Calculated properties

LDA gives a Pb atom occupying an Al lattice site (Pb_Al) in Zr-Co-Al compound ZrCo2Al [Fm-3m] (1/8 substitution) a density of states within about 0.4 eV of the Fermi level of 0.730 states/eV per atom, a spin polarisation near the Fermi level of 12.98 %, a net spin moment of the cell of 7.681 μB and a largest spin moment on one atom of 0.579 μB.
HLE17 gives Fe4RuSi7 [I4/mmm] (close pair) a density of states within about 0.4 eV of the Fermi level of 0.542 states/eV per atom.
rMS-RPBEl predicts that an Ag atom occupying a Pd lattice site (Ag_Pd) in ScPdP (scandium palladium phosphide) [P31m] (1/9 substitution) (remark: doubtful: the average over energy may be far from the value at the Fermi level itself, and can even change the other way) has a density of states within about 0.4 eV of the Fermi level of 0.208 states/eV per atom.
r2SCAN gives a neutral missing Mg atom (v_Mg) (site 2 of 3) in Mg-Rh-Bi compound Mg5Rh6Bi [C2/m] (36 atoms/cell) a density of states within about 0.4 eV of the Fermi level of 0.442 states/eV per atom.